Simulation summary

Compound, Space group, Theory, Result, measured
zinc-blende InP, F-43m, OFR2, theoretical bandgap 0.75 eV, band gap = 1.42 eV
RbPN2, "Fd-3m, #227", DD-PBE0, theoretical minimum direct band gap 4.983 eV, -
Pd3TeS2Se3, "P3m1, #156", HSE06+D3(BJ), average volume per atom 18.3 A^3/atom, -
BaSrAg2Se3, Cm, SevenNet-0 (machine-learned potential), shear sound speed (polycrystalline) 1.523 km s⁻¹; θ_D from elastic constants 167.8 K, -